Within r²SCAN, a substitutional fluorine impurity (F_O) in low-density (5.24 g cm⁻³) amorphous InGaZnO4 (charge -1, as a fluoride ion, with two electrons trapped near it, with F bonded to Ga at 1.90 Å, In at 2.37 Å, In at 2.43 Å) (remark: a learned potential made the glass; in a larger cell the conduction band may take its electrons) is found to have a highest harmonic frequency from a partial Hessian of the defect atoms only of 417 cm^-1 and a Bader effective charge of that F of -0.82 e.